First-principles data

According to r2SCAN meta-GGA, a B–Si defect pair (B_Si–Si_Hf) in zircon-type hafnium silicate (charge -1, Cs symmetry, local vibrational mode: the highest of 3, mostly of atoms other than the defect's B, in a phonon gap) (remark: its lab check passed, but had no case like this) has a harmonic vibrational wavenumber of 846 cm^-1, an ω_harm (96-site cell, 1 k-point) of 849 cm^-1, a harmonic wavenumber ν̃ after ¹¹B → ¹⁰B isotope substitution of the defect boron atom of 850 cm^-1 and an ω_harm (¹⁶O→¹⁸O, one O at 1.57 Å from defect B) of 817 cm^-1.

According to rev-vdW-DF2, the band of the bend of GeH bonded to three Si (2 modes per cell) at the reacting site before the step Cl* + H* → HCl(g) (at an adatom and the nearest rest atom (Si-Cl and Ge-H)) on otherwise clean Si(111)-2×2 with adatoms (in-plane cell area of 1.5 nm²) (remark: not checked against measurements) has an IR intensity per cell with the field normal to the surface of 0.0 km/mol.

According to rev-vdW-DF2, SiCl2N(CH3)2* → N(CH3)2* + SiCl2* on the Ni/Si-terminated NiSi(010) surface (b < a < c) (remark: this method missed its lab check) has a barrier height from the adsorbed reactant to the transition state of 0.48 eV.

At the r2SCAN meta-GGA level, an O atom (bonded to 1 In and 4 Zn; to 1 In and 3 Zn without the defect; 3.31 Å from the defect) at an O vacancy (charge 0; the missing O was bonded to 5 Zn; nearest metals Zn at 1.7 Å, Zn at 1.8 Å, Zn at 2.0 Å, Zn at 2.1 Å and Zn at 2.5 Å) in a-InZnO (In:Zn = 1:2) (remark: not checked against measurements; a learned potential made the glass; it may ionize in a larger cell; with the core hole its sign may differ) shows an initial-state O 1s core-level binding energy shift relative to the O average in the defect-free film of -0.49 eV and an initial-state O 1s core-level shift (CLS) from the same atom's binding energy in the pristine structure of -0.02 eV.